{"compound": "γ-germanium(IV) nitride", "method": "DFT-PBEsol", "a-axis lattice constant [Å]": 8.230, "measured": "a = 8.213 Å (γ, spinel)"}
{"compound": "NbMoS4", "space_group": "No. 8", "method": "PBE+D3(BJ)", "average layer spacing d_avg [Å]": 5.842}